Computed values

triclinic ordered ZrBr<sub>3.5</sub>Cl<sub>0.5</sub> (P1, no. 1); TPSS (remark: doubtful: it includes the strain energy of another functional's geometry); energy of mixing from ZrCl4 and ZrBr4 in the P2/c structure: -0.129 meV/atom